v2-sregTM run on NiCu2In3 [P3m1], on the lattice of NiAg2In3 finished: mean density of states in a window of roughly ±0.2 eV centred on E_F = 0.461 states/eV per atom